Computed values

crystal  symmetry  method  ionization energy [eV]
(1 0 0)-oriented o'-P<sub>2</sub>O<sub>5</sub> surface  Pnma, no. 62  r²SCAN+rVV10  9.9